Calculated properties

Formula & Symmetry & Theory & Largest atomic moment [μB] & Magnetisation [T] & Lead of parallel spins over the best other order [meV per magnetic atom] \\
\hline
MnGe$_2$O$_6$ & P4$_2$/mnm & r2SCAN+U & 2.60 & 0.42 & 1 \\